Simulation summary

compound; symmetry; case; measured; functional; remark; result
L10 NiCu; No. 123; (101)-oriented surface, 10.0 Å slab; -; PBE; doubtful; electronic density of states near the Fermi level (within about 0.2 eV) 1.273 states/eV per atom
LuVSe4; No. 141; -; -; PBEsol; -; volume 26 A^3/atom
Hg3S2Se; No. 5; point defect Bi_S, 1 of 8 replaced; -; PBE+D3(BJ); doubtful: the moment doesn't fit the electron count, so bands are partly filled on this k-mesh; "total magnetic moment per cell 0.746 μB; maximum site-projected spin moment 0.187 μB"
HfGeZrTiO8; No. 6; point defect N_O (next to 1 Hf and 2 Ti), 6.25% N-doped; -; LAK; -; "total magnetic moment per cell 1 μB; maximum site-projected spin moment 0.586 μB"
Cu3Au-type MnPt3; -; (111)-oriented surface, 8.9 Å slab; -; PW91; -; total magnetic moment per atom 1.1 μB/atom
Ga7AlP2As6; No. 146; point defect Al_Ga× (site 2 of 3), 32-atom cell, chemical potentials of the pure elements; -; PBE; doubtful: it includes the strain energy of another functional's geometry; formation energy E_f -0.3 eV
ferroelectric LiNbO3; No. 161; (11-20)-oriented surface, 7.7 Å slab; LiNbO3 (R3c): electron affinity 1.5 eV; PBEsol; -; electron affinity χ 4.3 eV
Al7As4Sb3; No. 160; point defect Se_Sb (site 1 of 3), 1 of 9 replaced; -; PBE; -; "lattice parameter along the a axis 4.198 angstrom; length of lattice vector c 71.84 angstrom; mean dopant–neighbour distance over the 4 closest atoms 2.588 angstrom; volume change per atom -0.747 %"